HSE run on Mg3WO6 (P21/c) finished: computed smallest direct gap = 4.68 eV, computed band gap including spin-orbit coupling = 4.60 eV
HSE run on AgIn3P2Te2 (P-4m2) finished: computed smallest direct gap = 0.73 eV, computed band gap including spin-orbit coupling = 0.57 eV
HSE run on Cu2ZnSiTe3S (P1) finished: computed smallest direct gap = 1.67 eV
HSE run on YScSiO5 (C2/c) finished: computed smallest direct gap = 6.55 eV
HSE run on BaMg2O3 (Immm) finished: computed smallest direct gap = 4.93 eV, computed band gap including spin-orbit coupling = 4.70 eV, D_calc = 4.92 g/cm3, E_compound − E_competing phases = 47 meV per atom
HSE run on Cu2CdGeTe3S (Cm) finished: computed smallest direct gap = 0.82 eV
HSE run on Na2C2O4 (P21/c) finished: computed smallest direct gap = 5.18 eV
HSE run on La2ZnO4 (Pnma) finished: computed smallest direct gap = 4.40 eV
HSE run on LiYSe2 (R-3m) finished: computed smallest direct gap = 3.65 eV
HSE run on ordered Cd0.25Zn0.75Te (I-42m) finished: computed smallest direct gap = 2.00 eV, computed band gap including spin-orbit coupling = 1.69 eV
HSE06+D3 run on In2S3 (R-3m) finished: computed smallest direct gap = 1.85 eV, D_calc = 5.05 g/cm3, E_compound − E_competing phases = 28 meV per atom; vs lab value: In2S3 (β, I41/amd): smallest direct gap = 2.0 eV (300 K, optical), density = 4.61 g/cm³
HSE run on wolframite-type ScTaO4 finished: computed smallest direct gap = 5.81 eV, computed band gap including spin-orbit coupling = 5.80 eV